Calculated properties

Task: estimate the DFT (PBEsol) result for Ni2SnCuIn2 (P3m1).
Answer: crystallographic density D_x 8.359 g/cc, average nearest-neighbour interatomic distance 2.525 Å, lattice parameter a 4.076 Å, c-axis length 7.309 Å and mean distance between the tin site and the 14 closest atoms 3.185 Å

Task: estimate the r2SCAN+D3(BJ) result for triclinic C6H16B2Cl4N2 (P-1) ((001) in-plane biaxial strain of +4.5%).
Answer: calculated band gap 6.42 eV

Task: estimate the r2SCAN+D3(BJ) result for triclinic C22H12Se2 (P1) (remark: doubtful: the cell isn't fully relaxed).
Answer: conduction-band effective mass 2.34 m_0

Task: estimate the BLYP result for tetragonal SnGe3SSe3 (I4mm).
Answer: directionally averaged hole effective mass (harmonic mean) 0.311 m_0 and median optical excitation energy 2.189 eV

Q: What does DFT (PBEsol) give for tetragonal neptunium nickel silicide NpNi2Si2 (I4/mmm) ((110) in-plane biaxial strain of +2.25%)?
A: The volume per atom is 14.7 Å³/atom.

Task: estimate the r2SCAN meta-GGA result for Ti5Fe4Au (P4/mmm).
Answer: density of states within about 0.2 eV of the Fermi energy 0.425 states/eV per atom, G_Hill 84.20 GPa, VRH Young's modulus 219.9 GPa, C11 343.6 GPa, C12 93.67 GPa and C13 136.5 GPa

Task: estimate the DFT (PBEsol) result for orthorhombic yttrium scandium gallium oxide Y5ScGa2O2 (Amm2) (+4.5% shear, axes [010] and [100]).
Answer: calculated band gap 0.00 eV

Q: What does PET-OMat-S (machine-learned potential) give for cubic intermetallic CdScPdNi (F-43m)?
A: The G_Hill is 21.10 GPa, the VRH Young's modulus is 59.66 GPa, the C11 is 119.2 GPa, the C12 is 112.8 GPa, the C44 is 55.97 GPa and the VRH Poisson's ratio is 0.413.

Q: What does r2SCAN+D3(BJ) give for trigonal WNb2S4Se2 (P3m1) ((0001) in-plane biaxial strain of +4.5%)?
A: The lattice parameter a is 3.470 Å, the c-axis length is 18.87 Å, the crystallographic density D_x is 5.534 g/cc, the average nearest-neighbour interatomic distance is 2.526 Å, the d_min(W–first shell) is 2.567 Å and the d_max from W to its first coordination shell is 2.568 Å.

Q: What does BLYP give for monoclinic bismuth ruthenium iron oxide Bi2RuFeO6 (Cm) (remark: doubtful: it includes the strain energy of another functional's geometry)?
A: The heat of formation is -1.01 eV atom⁻¹.

Task: estimate the DFT (PBEsol) result for rhombohedral potassium copper antimonide K5CuSb2 (R-3m).
Answer: conduction-band effective mass 0.19 m_0

Q: What does rev-vdW-DF2 give for PdGeS2Se (C2/m) (+0.75% biaxial strain in the (010) plane)?
A: The directionally averaged hole effective mass (harmonic mean) is 1.251 m_0, the strain energy is 0.201 meV atom⁻¹ and the average in-plane stress (tensile positive) is 0.289 GPa.

Task: estimate the DFT (PBEsol) result for orthorhombic TiVGe2Si2 (F222).
Answer: lowest Γ-point phonon frequency excluding acoustic modes (imaginary reported as negative) 117.4 1/cm

Task: estimate the DFT-LDA result for calcite-type InBO3.
Answer: directionally averaged hole effective mass (harmonic mean) 1.522 m_0

Q: What does DFT (PBEsol) give for monoclinic intermetallic NiSn2Bi (P2_1/m)?
A: The crystallographic density D_x is 9.470 g/cc, the average nearest-neighbour interatomic distance is 2.741 Å, the lattice parameter a is 3.859 Å, the cell parameter along the b axis is 8.235 Å, the c-axis length is 5.861 Å and the β angle of the conventional unit cell is 108.0 degrees.

Q: What does DFT-LDA give for tetragonal Nb2MnFeIr2Al2 (P-4m2) ((001) in-plane biaxial strain of +1.5%)?
A: The calculated band gap is 0.00 eV.

Q: What does HSE06 hybrid DFT give for tetragonal manganese copper nitride Mn7CuN2 (P4/mmm)?
A: The magnetic moment per atom is 2.63 Bohr magnetons per atom.

Task: estimate the DFT (PBEsol) result for trigonal magnesium cadmium telluride Mg4CdTe5 (P3m1).
Answer: directionally averaged hole effective mass (harmonic mean) 0.394 m_0

Q: What does HSE06 hybrid DFT give for monoclinic BaCF (C2/m)?
A: The volume per atom is 21.5 Å³/atom.

Task: estimate the r2SCAN meta-GGA result for InAl4Sb5 (Imm2).
Answer: lattice parameter a 4.418 Å, cell parameter along the b axis 22.10 Å, c-axis length 6.248 Å, crystallographic density D_x 4.528 g/cc and average nearest-neighbour interatomic distance 2.685 Å

Q: What does DFT (PBEsol) give for trigonal strontium tantalum titanium oxide Sr3Ta2TiO9 (P-3m1)?
A: The density of states within about 0.4 eV of the Fermi energy is 0.219 states/eV per atom.

Q: What does rev-vdW-DF2 give for monoclinic zirconium titanium platinum sulfide Zr2TiPtS8 (P2/m) (remark: doubtful: the gap is so narrow that the bands may be inverted)?
A: The directionally averaged hole effective mass (harmonic mean) is 0.627 m_0.

Task: estimate the HSE06+D3(BJ) result for monoclinic HfSnS3Se (Cm) (-1.6% [010] uniaxial strain) (remark: doubtful).
Answer: calculated band gap 0.43 eV

Task: estimate the r2SCAN meta-GGA result for orthorhombic rubidium silver iodide RbAg3I6 (Cmmm) (under an applied pressure of 6 GPa).
Answer: density of states within about 0.2 eV of the Fermi energy 0.488 states/eV per atom